{"formula": "θ-Al2O3", "sg": "C2/m, monoclinic", "case": "+2% uniaxial strain along [001]", "xc": "DFT (PBE)", "mean electron mass [m_e]": 0.38}
{"formula": "W4S7Te", "sg": "P3m1, trigonal", "case": "+1.5% uniaxial strain along [11-20]", "xc": "PBE+D3(BJ)", "remark": "doubtful: the gap is so narrow that the bands may be inverted", "mean electron mass [m_e]": 0.45}
{"formula": "AsSbSTe2", "sg": "Cm, monoclinic", "xc": "DFT (PBEsol)", "remark": "doubtful: the gap is so narrow that the bands may be inverted", "mean electron mass [m_e]": 0.42}
{"formula": "B3As3N8", "sg": "Pm, monoclinic", "xc": "DFT (PBE)", "mean electron mass [m_e]": 0.39}
{"formula": "Ta2Nb4Se15", "sg": "Cm, monoclinic", "xc": "rSCAN", "remark": "doubtful: the gap is so narrow that the bands may be inverted", "mean electron mass [m_e]": 0.59}
{"formula": "WMoO6", "sg": "P4/n, tetragonal", "case": "+2% uniaxial strain along [100], other dimensions held", "xc": "DFT (PBEsol)", "mean electron mass [m_e]": 0.24}
{"formula": "GeSi5C6", "sg": "P3m1, trigonal", "xc": "DFT (PBE)", "mean electron mass [m_e]": 0.46}
{"formula": "Li4TaBiNb2O12", "sg": "R3, rhombohedral", "case": "-1.5% uniaxial strain along [0001]", "xc": "rev-vdW-DF2", "mean electron mass [m_e]": 2.27}
{"formula": "In2AlP2As", "sg": "P3m1, trigonal", "xc": "DFT (PBE)", "mean electron mass [m_e]": 0.07}
{"formula": "GeSi7", "sg": "R3m, rhombohedral", "case": "+3% uniaxial strain along [0001], other dimensions held", "xc": "DFT (PBEsol)", "mean electron mass [m_e]": 0.28}
{"formula": "GeSi11", "sg": "Cm, monoclinic", "xc": "DFT (PBE)", "remark": "doubtful", "mean electron mass [m_e]": 0.27}
{"formula": "HfSi3C4", "sg": "P3m1, trigonal", "xc": "DFT (PBEsol)", "mean electron mass [m_e]": 0.42}